Simulation summary

an independent-particle absorption spectrum (r²SCAN, shifted to HSE06's gap) run on GaTe in #160, gap: HSE06, wavelength: 589, thickness: 500 finished: theoretical absorption onset offset E_onset − Eg = 0.79 eV, refractive index n (λ = 589 nm) = 3.25, birefringence Δn at 589 nm = 0.206